DFT results

- Cd₇Se₂Te₅ in C2/m, monoclinic: AM05 (remark: doubtful: it includes the strain energy of another functional's geometry) ΔH_f -0.3 eV/atom
- CdMg₂O₃ in I4/mmm, tetragonal, in the unit cell of Mg₂ZnO₃: HSE06 hybrid DFT computed smallest direct gap 5.234 eV
- KLiSO₄ in I4̄, tetragonal: r2SCAN+D3(BJ) computed electronic band gap 6.2 eV
- SnMo₄GeC₂ in P6̄m2, hexagonal: r2SCAN meta-GGA phonon contribution to the basal-plane electrical resistivity at 300 K 39.42 μΩ-cm, ρ_c (phonon-limited, 300 K) 88.80 μΩ-cm, electron-phonon coupling constant λ 0.888, electron mean free path at 300 K 2.369 nm
- LaCuAl3 in I4mm: SOGGA DOS within ~0.2 eV of E_F 0.275 states/eV per atom, free-carrier plasma energy averaged over all directions 4.269 eV, free-carrier plasma energy in the ab plane 4.500 eV, Drude plasma energy ħω_p along the c axis 3.764 eV, orientation-averaged ρλ product 20.02 10⁻¹⁶ Ω m², ρ_0λ within the basal plane 18.57 10⁻¹⁶ Ω m²
- Si₃Sn in Pm3̄m, cubic: DFT-LDA mean magnitude of the group velocity on the Fermi surface 10.83 10⁵ m/s
- chalcopyrite MgGeP₂: vdW-DF lowest zone-center optical phonon frequency (negative if imaginary) 111.1 cm⁻¹
- LiCsSO₄ in F4̄3m, cubic: AM05 isotropic shear modulus μ (Hill approximation) 19.07 GPa, isotropic Young's modulus in the Voigt–Reuss–Hill (VRH) scheme 48.85 GPa, elastic tensor component C11 55.14 GPa, elastic tensor component C12 28.19 GPa, elastic tensor component C44 24.06 GPa
- LuLi₂O₆Br in R3̄, rhombohedral, P = 8 GPa: CHGNet 0.3.0+D3(BJ) (machine-learned potential) average volume per atom 10 A^3/atom
- Sn₂MgCaO₆ in R3, rhombohedral: DFT (PBEsol) average volume per atom 12 A^3/atom
- GeO₂ in C2/m, monoclinic: HSE06 hybrid DFT ΔH_f -1.7 eV/atom; vs experiment: GeO2 (phase not stated): formation enthalpy -2.004 eV/atom (298 K)
- PtCa₂Se in R3̄m, rhombohedral: PET-OMat-S+D3(BJ) (machine-learned potential) average volume per atom 25 A^3/atom
- Ga₄Pb₃MgO₁₀ in P1, triclinic: DFT (PBEsol) ΔH_f -1.7 eV/atom
- Ga3In2P4Sb in Imm2, on the lattice of Ga3In2As4Sb: HSE12s computed smallest direct gap 0.399 eV
- IrO2 in P42/mnm: optB88-vdW DOS within ~0.2 eV of E_F 0.505 states/eV per atom
- Sn₂GeSi in C2, monoclinic, ε_[100] = -1.2%, uniaxial: GFN1-xTB (tight binding) lowest zone-center optical phonon frequency (negative if imaginary) 19.28 cm⁻¹
- TaGe in I4₁md, tetragonal: HSE12s DOS within ~0.2 eV of E_F 0.717 states/eV per atom, mean magnitude of the group velocity on the Fermi surface 2.606 10⁵ m/s
- AlCu₇ in P6̄m2, hexagonal: WC (remark: doubtful: it includes the strain energy of another functional's geometry) ΔH_f -0.1 eV/atom
- PbMgCs₂S₄ in I4̄2m, tetragonal: LDA+SOC CBM effective mass 0.44 m0
- PtCoF₆ in R3̄, rhombohedral: PBEsol+U net spin moment 0.4 μB per atom
- WNbVC₃ in I4mm, tetragonal: DFT (PBEsol) average volume per atom 10 A^3/atom
- SnSi₄C₅ in I4̄, tetragonal: HSE06 hybrid DFT computed smallest direct gap 3.018 eV
- 4H-SnS2 in P63mc: DFT-LDA average volume per atom 22 A^3/atom
- Ni₂CoMgC in P4/mmm, tetragonal: RPA@r2SCAN ΔH_f -0.1 eV/atom